DFT results

We ran DFT-r2SCAN on Mg2 N2 Zn1 [I4/mmm] (under an applied pressure of 12 GPa) and found that its ΔV/V is -8.016 %.
When CaZnSn [P63mc] (at 0.5 GPa) is calculated with DFT-r2SCAN, the ΔV/V is -0.960 %.
When chalcopyrite CuAlS2 (under an applied pressure of 2 GPa) is calculated with DFT-PBEsol, the ΔV/V is -2.081 %.
When S2 Zr1 [R-3m] (under an applied pressure of 1.5 GPa) is calculated with r2SCAN+D3(BJ), the ΔV/V is -4.064 %.
When O2 Rb1 Sc1 [P63/mmc] (under an applied pressure of 6 GPa) is calculated with DFT-HSE06, the ΔV/V is -5.010 %.
When C1 Mo1 N1 Nb1 [R3m] (under an applied pressure of 10 GPa) is calculated with DFT-r2SCAN, the ΔV/V is -3.119 %.
When In2GaAlO6 [P-6m2] (at 10 GPa) is calculated with DFT-r2SCAN, the ΔV/V is -4.374 %.
We ran r2SCAN+rVV10 on r-BN [R3m] (under an applied pressure of 3 GPa) and found that its ΔV/V is -5.734 %.
We ran r2SCAN+D3(BJ) on B1 Se1 [R-3m] (under an applied pressure of 1.5 GPa) and found that its ΔV/V is -3.727 %.
We ran DFT-r2SCAN on TiSiC2 [P63mc] (at 20 GPa) and found that its ΔV/V is -8.672 %.
When Al2 Ga1 In2 Sb5 [R3m] (under an applied pressure of 1 GPa) is calculated with DFT-r2SCAN, the ΔV/V is -1.904 %.
When Al1 Ga2 N5 Sc2 [R3m] (under an applied pressure of 12 GPa) is calculated with DFT-r2SCAN, the ΔV/V is -4.579 %.
When Mg5ZnO6 [P-3m1] (at 20 GPa) is calculated with DFT-r2SCAN, the ΔV/V is -8.963 %.
When Co1 I3 [R-3] (under an applied pressure of 6 GPa) is calculated with r2SCAN+rVV10, the ΔV/V is -15.68 %.
When TiP-type ZrAs (under an applied pressure of 5 GPa) is calculated with DFT-r2SCAN, the ΔV/V is -3.620 %.
We ran DFT-r2SCAN on Ga2AlP3 [I-4m2] (at 6 GPa) and found that its ΔV/V is -5.750 %.